First-principles data

La5Ag4Al (space group P4/mmm), (110) surface, 10.6 Å film by PBEsol => work function 2.8 eV
niobium molybdenum silicide (NbMoSi) (space group Pnma, #62), (001)-oriented surface, film thickness 12.0 Å by HSE06 => work function 4.5 eV
copper silicide (Cu₃Si), (0001) surface slab, about 8 Å thick, with gold in place of the outermost copper by rVV10 (remark: doubtful) => work function 5.1 eV
Pt₂SSe₃, phosphorus substitutional on selenium (PSe) (site 2 of 2) in a sheet, site fraction 1/12 by r²SCAN (remark: doubtful) => work function 5.5 eV
La-Ru-Sn compound La₅RuSn₂ (space group Pbam, #55), (010)-oriented surface, film thickness 12.5 Å by HSE06 => work function 2.9 eV
Sc-Fe-Ir-Rh compound ScFeIrRh (space group F4̄3m, #216), (110)-oriented surface, film thickness 4.4 Å by BLYP => work function 3.1 eV
Sr-Rh-Ag compound Sr₆Rh₂Ag (space group P3̄1m, #162), (112̄0)-oriented surface, film thickness 3.7 Å by r²SCAN => work function 2.5 eV
Mg-Ag-In compound Mg₄AgIn₅, (110) surface slab, about 9 Å thick, with tin in place of the outermost indium by HSE06 => work function 4.0 eV
scandium cobalt arsenide (Sc₂CoAs) (space group Amm2, #38), (010)-oriented surface, film thickness 10.7 Å by r²SCAN => work function 3.9 eV
strontium lanthanum copper arsenide (SrLaCu₂As₂) (space group P3̄m1, #164), (112̄0)-oriented surface, film thickness 8.3 Å by PBEsol => work function 3.1 eV
La-Co-Zn compound LaCoZn (space group P6̄2m, #189), (101̄0)-oriented surface, film thickness 18.2 Å by r²SCAN => work function 2.7 eV
(110)-oriented CmO₂ surface (space group Fm3̄m, #225), film thickness 9.5 Å by LDA+U (remark: doubtful) => work function 5.2 eV